First-principles data

crystal, space group, system, theory, remark, result
gaseous YMe3, -, name: trimethylyttrium, binary-encounter-Bethe (BEB) theory on Hartree-Fock orbitals with an ωB97M-V threshold, not checked against measurements; Hartree-Fock's electronic state may differ from DFT's, electron-impact TICS at 70 eV 15.1 Å²; electron-impact TICS at 100 eV 14.4 Å²; electron-impact TICS at 200 eV 11.1 Å²; electron-impact TICS at 500 eV 6.35 Å²; electron-impact TICS at 1000 eV 3.81 Å²
"initially bare Al(100), after adsorbing 12.6 O per nm²", -, "reaction 1/2 O2(g) → O(surface), 1.27 nm² cell", RPBE//r²SCAN+rVV10, "r2SCAN+rVV10 missed its lab check; a rebuilt layer, which a real surface needn't reach", mean differential reaction energy over the range from zero to this coverage -4.29 eV; average reaction energy from 9.4 per nm² to this coverage -4.44 eV
monoclinic Ga2O3, -, copper interstitial (Cu_i), HSE06, a lower state may be missing; less sure for a partly filled d or f shell; a charge may not be stable; the carriers may be the host's own; the host's gap may be too narrow; this method missed its lab check, (+3/+2) charge transition level above the VBM 0.20 eV; (+3/+2) charge transition level below the CBM 4.03 eV
an isolated pair of neutral Si and In atoms, -, "lowest electronic state found, classical scattering by the repulsive part of the potential, In striking Si at rest, by laboratory energy", scalar-relativistic r²SCAN, not checked against measurements, S_n at 509 eV 614 eV Å²; S_n at 1526 eV 1130 eV Å²; S_n at 5088 eV 1940 eV Å²; S_n at 15265 eV 2770 eV Å²
surface step CH3C(O)O* + O* → CH2C(O)O* + OH* on the (10-11) face of ruthenium, -, -, rev-vdW-DF2, this method missed its lab check, activation barrier from reactants adsorbed at infinite separation 1.46 eV
Si1 Zr1, "Cmcm, orthorhombic", silicon monovacancy (VSi), r²SCAN + dilute-defect thermodynamics with r²SCAN vibrations, this method missed its lab check on diffusion in compounds, "log10 of the equilibrium defect site fraction (per lattice site) at 400 °C, on-stoichiometry -16.5; log₁₀ of the thermal-equilibrium defect concentration per lattice site at 400 °C for an 0.2 at.% Si excess -26.5; log₁₀ of the thermal-equilibrium defect concentration per lattice site at 400 °C for an 0.2 at.% Zr excess -2.4"
Cl_i in a-In-Ga-Zn-O (In:Ga:Zn = 3:1:1), -, "E_F at the CBM, referenced to ½Cl2", DD-PBE0, a learned potential made the glass; not checked against measurements, "formation energy standard deviation among defect sites, charge -1 0.36 eV"
wurtzite GaN with Dy on 16.7% of the cation sites, -, "stress-free, one quasi-random Ga40Dy8N48 cell", HSE06, not checked against measurements, "ε_⊥^S (static, E ⊥ c) 10.22; low-frequency dielectric constant for E ∥ c, clamped cell 12.09"
formation of [Zr(C3H4O3)(OH)2(H2O)3] and H2O from [Zr(OH)4(H2O)2] and C3H6O3 in aqueous solution, -, "ligand, in any protonation state: L-lactate", DLPNO-CCSD(T)/CBS//B3LYP-D4 plus ωB97M-V/SMD solvation with no outer waters, "not checked against measurements, and ωB97M-V/SMD's mean absolute error on binding constants is 8.1 log units", log10(K_eq) at T = 25 °C 6.3
In-Ga-O in the amorphous phase (In:Ga at. ratio 2:1), -, "In atom (bonded to 6 O at 2.08 to 2.27 Å), melt-quench model no. 1, without defects", r²SCAN with semicore states, "such values missed their lab check, which had only other elements; a learned potential made the glass; the sign means little, as η is near 1", ¹¹⁵In nuclear quadrupole coupling constant (C_Q) 194 MHz
wet-etch step in which aqueous OH⁻ breaks the Mo-O bond of the MoO3 cluster model MoO2(OH)-OMoO2OH, -, "1 M etchant, +3 explicit H2O, hydrolytic cleavage", PBE0-D3(BJ)/SMD//B3LYP-D4, "this method missed its lab check; the metal has fewer neighbors than in many solids, so may react far more easily than its film; the metal may hold too few waters; ωB97M-V's barriers on metals are below measured ones; forms with a further bridge, which can be much lower, were left out", "ΔG‡ at 25 °C (maximum rise in G from the reactants or any prior minimum) 35.7 kJ/mol; log10 k (Eyring, per bond, k in s⁻¹, 25 °C, 1 M etchant) 6.5"
gas-phase dissociative ionization e⁻ + MeOCH2CH2OMe → CH3OCH2CH2 + OCH3⁺ (rearranged) + 2 e⁻, -, "parent molecule: 1,2-dimethoxyethane", PBE0-D3(BJ)//ωB97X-D3(BJ), -, reaction threshold energy from thermochemistry at 0 K 10.73 eV
gaseous trimethoxy(propyl)silane (Si(nPr)(OMe)3), -, "O atom (bonded to C and Si; one of 3 alike), free molecule", PBEsol ΔSCF on r²SCAN+rVV10 geometries, -, "O 1s CEBE (vs. vacuum, calibrated to one measured line) 537.87 eV; O 1s binding energy shift relative to O bonded to 2 H in gas-phase H2O -2.03 eV"
the gas-phase dissociative electron attachment e⁻ + HCNH → HNC + H⁻, -, parent molecule: iminomethyl radical, PBE0-D3(BJ)//ωB97X-D3(BJ), not checked against measurements, reaction threshold energy from thermochemistry at 0 K 0.97 eV
In-Ga-O in the amorphous phase (In:Ga at. ratio 3:1), -, "O atom (bonded to 3 In and 1 Ga at 2.01 to 2.28 Å), melt-quench model no. 4, without defects", HSE06 on r²SCAN geometries, such values missed their lab check; a learned potential made the glass, electric quadrupole coupling constant C_Q of the O-17 nucleus 3.50 MHz
substitutional B at the Ni site 0.1 Å below the Ni/Si-terminated NiSi(010) surface, -, indexed with b < a < c, RPBE on rescaled rev-vdW-DF2 geometries, the same calculation in rev-vdW-DF2 missed its lab check on pure metals, E_f(B_Ni) vs. BH3(g) − 3/2 H2(g) and FM solid Ni 0.75 eV; energy of segregation from the corresponding site 5.0 Å deep to this site (negative if favorable) -1.25 eV
ZrO2 (polar orthorhombic Pca2₁) doped with Sc on 12.5% of the cation sublattice and charge-balanced by vacancies on 3.12% of O sites, -, "fully relaxed, single Zr28Sc4O62 SQS", r²SCAN+rVV10, not checked against measurements; the polar phase is strongly distorted, arithmetic mean of the Voigt and Reuss bulk moduli 199 GPa; shear modulus (Voigt–Reuss–Hill average) 81 GPa
amorphous In-Ga-Zn oxide (In:Ga:Zn = 5:1:3), -, "O atom (bonded to 2 In and 1 Zn; to 1 In and 2 Zn without the defect; 2.67 Å from the defect) at interstitial H (charge -1; as H on metal; nearest metals Zn at 1.7 Å, In at 1.9 Å, In at 2.9 Å, Zn at 3.1 Å and In at 3.5 Å)", HSE06 on r²SCAN geometries, such values missed their lab check; a learned potential made the glass; usually not the lowest form at this charge; includes a lasting rearrangement of the glass, electric quadrupole coupling constant C_Q of the O-17 nucleus 4.79 MHz
H3O⁺-assisted hydrolysis of the Zr–N bond of ZrF3-NHZr(OH)3 (a model cluster for the oxidized zirconium nitride surface) in water, -, "1 M etchant, +3 explicit H2O, hydrolytic cleavage", PBE0-D3(BJ)/SMD//B3LYP-D4, "this method missed its lab check; the metal has fewer neighbors than in many solids, so may react far more easily than its film; the metal may hold too few waters; ωB97M-V's barriers on metals are below measured ones; forms with a further bridge, which can be much lower, were left out", "ΔG‡ at 25 °C (maximum rise in G from the reactants or any prior minimum) 60.7 kJ/mol; log10 k (Eyring, per bond, k in s⁻¹, 25 °C, 1 M etchant) 2.2"
one F atom replacing one O atom in a-InGaZnO4 at a reduced density of 4.75 g/cm³, -, -, HSE06, a learned potential made the glass; not checked against measurements, "σ(ΔE_rxn) over sites for filling V_O from ½F2 (q = 0 → +1, E_F = E_C) 0.41 eV"
c-BN, -, "oxygen dopant on a nitrogen site (ON), charge 0, spin 1/2, about Td symmetry, nucleus: B with 4 N at 1.56 to 1.58 Å, 2.49 Å from the atom with the most spin, mean of 12 alike", HSE06, this charge is never the stable one; may not be the lowest state of this charge; not fully relaxed; the cell is far too small for this state; in a test radical the isotropic part was over 25% off the all-electron value, boron-11 hyperfine tensor eigenvalue closest to zero -0.01 MHz; intermediate-magnitude principal value of the ¹¹B hyperfine tensor 0.14 MHz; largest-magnitude principal value of the ¹¹B hyperfine tensor 1.08 MHz; core-polarization correction to the ¹¹B Fermi-contact hyperfine coupling -0.35 MHz
gas-phase reaction Ir(Me-amd)(CO)2 → Ir(Me-amd)(CO) + CO, -, "Me-amd: N,N'-dimethylacetamidinate", PBE0-D3(BJ), not checked against measurements, ΔH_r(T = 298 K) 292.7 kJ/mol; entropy change of the reaction at 298 K and 1 bar 155 J/(mol K)
the gas-phase reaction BMe2(NHMe) → BHMe2 + HN=CH2, -, -, r²SCAN-D4//PBE0-D3(BJ), not checked against measurements; the saddle lies below the separated products, one-step enthalpic barrier at 298 K 248.0 kJ/mol
ZrO2 (Pca2₁) doped with Si at 6.25% of the cation sublattice, -, "(001) film, -1% biaxial strain, Zr30Si2O64 SQS cell, homogeneous polarization switching via the tetragonal phase", HSE06 on r²SCAN+rVV10 geometries, not checked against measurements, switching barrier E_b 30.3 meV per formula unit